{"compound": "pristine Cu2O (111) facet", "system": "surface Cu atom (bonded to 2 O, and to Cl of the adsorbate; level with the adsorbate-free surface's top heavy atom) beside reacted Si2Cl6 (split into Cl4Si2 (on Cu and O) and 2 × Cl (on Cu)), 0.81 nm⁻² coverage", "method": "PBEsol ΔSCF on r2SCAN+rVV10 geometries", "remark": "its lab check passed, but had no case like this; another termination may be more stable; the surface is metastable, as it has a lower form; other products may be lower; less sure, as electrons probably drifted into a level that the hole pulls down; less sure for a transition metal in a compound", "binding energy offset of the copper 2p3/2 photoemission peak from the substrate's own peak [eV]": -0.23}